## free-standing ZrO2 slab (parent phase: polar orthorhombic Pca21, orientation: (010), cation layers: 6), polar axis along c, 2 HCl adsorbed on each surface per 27 Å² cell
r²SCAN+rVV10 results
remark: not checked against measurements
surface stress along the cell's 5.08 Å edge (positive if tensile): -1.51 N/m
surface stress perpendicular to the cell's 5.08 Å edge (positive if tensile): -1.88 N/m
magnitude of the shear surface stress along the cell's 5.08 Å edge: 0.01 N/m